r²SCAN+rVV10 with HSE06 band edges run on cubic Cd8Te7Se in F-43m, #216, point defect Mn_Cd, 16e position (0.13, 0.13, 0.13), grown under conditions most conducive to this defect finished: defect formation energy at mid-gap = 0.35 eV
r²SCAN with HSE06 band edges run on monoclinic Sr2In2O5 in C2/m, #12, point defect Mn_In, in the growth limit that most favours this defect (remark: further charges may be stable) finished: defect formation energy at mid-gap = 0.64 eV
r²SCAN with HSE06 band edges run on triclinic Ag2W2O7 in P-1, #2, point defect F_O, 2i site at (0.17, 0.51, 0.7), in equilibrium with the host's decomposition products (remark: further charges may be stable) finished: defect formation energy at mid-gap = 0.65 eV
r²SCAN with HSE06 band edges run on trigonal SrCa2O3 in P-3m1, #164, point defect N_O, 1b (0 0 0.5), allowed μi giving the lowest defect E_form finished: defect formation energy at mid-gap = 1.22 eV
r²SCAN with HSE06 band edges run on ordered inverse spinel Mg2TiO4, Sm on Mg's site, site 4c at 0.25 0.25 0.38, in the growth that favours it most (remark: further charges may be stable) finished: defect formation energy at mid-gap = -0.36 eV
r²SCAN with HSE06 band edges run on trigonal Cu2ScInO4 in P-3m1, #164, point defect Mg_In, in the growth limit that most favours this defect (remark: further charges may be stable) finished: defect formation energy at mid-gap = 0.06 eV
r²SCAN with HSE06 band edges run on orthorhombic In2TiO5 in Pnma, #62, point defect Cl_O, growth environment most conducive to this defect, lattice site 4c (0.37, 0.25, 0.15) (remark: further charges may be stable) finished: defect formation energy at mid-gap = 0.18 eV
r²SCAN+rVV10 with HSE06 band edges run on bismoclite (BiOCl), point defect Pb_Bi, in the growth limit that most favours this defect finished: defect formation energy at mid-gap = 0.20 eV
r²SCAN with HSE06 band edges run on orthorhombic BaMgF4 in Cmc21, #36, point defect F_i, in the growth limit that most favours this defect finished: defect formation energy at mid-gap = -0.39 eV
r²SCAN with HSE06 band edges run on triclinic Li8Ta2O9 in P-1, #2, point defect Ta_Li, 2i site, fractional coordinates 0.29, 0.63, 0.05, growth regime where this defect forms most readily (remark: further charges may be stable) finished: defect formation energy at mid-gap = -2.40 eV
r²SCAN with HSE06 band edges run on Sr5Ga6O14 in P21/c, Co on Ga's site, site 4e at 0.1 0.73 0.74, in the growth that favours it most finished: defect formation energy at mid-gap = 0.53 eV
r²SCAN with HSE06 band edges run on cubic SnTe3O8 in Ia-3, #206, point defect Al_Sn, in the growth limit that most favours this defect (remark: further charges may be stable) finished: defect formation energy at mid-gap = 0.57 eV
r²SCAN with HSE06 band edges run on Ba3NF3 in P21/m, N on F's site, site 2e at 0.01 0.25 0.11, in equilibrium with the phases into which the crystal would decompose (remark: further charges may be stable) finished: defect formation energy at mid-gap = 1.36 eV
r²SCAN with HSE06 band edges run on tetragonal BaAg2O2 in I41/amd, #141, point defect La_Ba, at the chemical potentials of the host's decomposition phases (remark: further charges may be stable) finished: defect formation energy at mid-gap = 1.17 eV
r²SCAN with HSE06 band edges run on Y4Hf3O12 in P-1, Hf on Y's site, site 2i at 0.11 0.13 0.4, in the growth that favours it most finished: defect formation energy at mid-gap = -1.23 eV
r²SCAN with HSE06 band edges run on cubic BaZn3Sn4O12 in Im-3, #204, point defect V_Sn, in the growth limit that most favours this defect finished: defect formation energy at mid-gap = 6.37 eV
r²SCAN with HSE06 band edges run on monoclinic Sr2V2O7 in C2/m, #12, point defect Si_V, in the growth limit that most favours this defect (remark: further charges may be stable) finished: defect formation energy at mid-gap = 1.61 eV
r²SCAN with HSE06 band edges run on monoclinic Hg2(AsO4)F in C2/c, #15, point defect Gd_Hg, at (0.05, 0.25, 0.49), Wyckoff 8f, μi from equilibrium with the crystal's decomposition phases (remark: further charges may be stable) finished: defect formation energy at mid-gap = 0.50 eV
r²SCAN with HSE06 band edges run on Zr3O3N2 in Cm, S on N's site, site 2a at 0.09 0 0.18, in the growth that favours it most (remark: further charges may be stable) finished: defect formation energy at mid-gap = 1.70 eV
r²SCAN with HSE06 band edges run on monoclinic Hf3O3N2 in Cm, #8, point defect N_O, Wyckoff 2a (0.17, 0, 0.87), at the chemical potential limit that most favors the defect (remark: further charges may be stable) finished: defect formation energy at mid-gap = 0.12 eV
r²SCAN with HSE06 band edges run on cubic pyrochlore Y2Ge2O7, point defect Fe_Y, in the growth limit that most favours this defect finished: defect formation energy at mid-gap = 0.37 eV
r²SCAN with HSE06 band edges run on rhombohedral Li8PbO6 in R-3, #148, point defect Pb_i, in the growth limit that most favours this defect finished: defect formation energy at mid-gap = 3.08 eV
r²SCAN with HSE06 band edges run on monoclinic Nd(SO4)(OH) in P21/c, #14, point defect Ca_Nd, in the growth limit that most favours this defect (remark: further charges may be stable) finished: defect formation energy at mid-gap = -0.01 eV
r²SCAN+rVV10 with HSE06 band edges run on orthorhombic Hg2GeO4 in Fddd, #70, point defect Cl_O, at the chemical potentials of the host's decomposition phases finished: defect formation energy at mid-gap = 0.99 eV
r²SCAN with HSE06 band edges run on monoclinic Ba2LaTaO6 in C2/m, #12, point defect Cr_Ta, in the growth limit that most favours this defect finished: defect formation energy at mid-gap = 1.11 eV
r²SCAN with HSE06 band edges run on tetragonal Zr3GeO8 in I-42m, #121, point defect Ge_Zr, 4d (0, 0.5, 0.25), growth limit minimizing the defect's ΔHf (remark: further charges may be stable) finished: defect formation energy at mid-gap = 0.63 eV
r²SCAN with HSE06 band edges run on double perovskite Ba2ZnMoO6, point defect La_Ba, in the growth limit that most favours this defect (remark: further charges may be stable) finished: defect formation energy at mid-gap = -0.85 eV
r²SCAN with HSE06 band edges run on delafossite YCuO2 in R-3m, #166, point defect Cu_Y, in the growth limit that most favours this defect finished: defect formation energy at mid-gap = 0.76 eV
r²SCAN with HSE06 band edges run on orthorhombic BaSr3O4 in Cmmm, #65, point defect K_Ba, in the growth limit that most favours this defect finished: defect formation energy at mid-gap = -0.71 eV
r²SCAN with HSE06 band edges run on monoclinic Rb4ThMo4O16 in C2/c, #15, point defect Nb_Mo, Wyckoff site 8f, x = 0.05, y = 0.25, z = 0.47, optimal growth conditions for forming this defect (remark: further charges may be stable) finished: defect formation energy at mid-gap = 1.04 eV
r²SCAN with HSE06 band edges run on Li2GeO3 in Cmc21, Al on Ge's site, in the growth that favours it most finished: defect formation energy at mid-gap = 1.02 eV
r²SCAN with HSE06 band edges run on orthorhombic perovskite PrInO3, point defect Mg_In, in the growth limit that most favours this defect finished: defect formation energy at mid-gap = 0.15 eV